Compound & Space group & Case & Theory & Quadrupole coupling eQVzz/h of ¹³⁷Ba [MHz] & Net spin on the atom (in its Voronoi cell) [electrons] \\
\hline
monoclinic HfO2 & #14 & Sn(Hf)-Ba(Hf) associate, charge -1, spin 1/2, about C1 symmetry, nucleus: Ba with 8 O at 2.38 to 3.21 Å, part of the defect, 4.43 Å from the atom with the most spin & r²SCAN on HSE06 geometries & -120 & 0.021 \\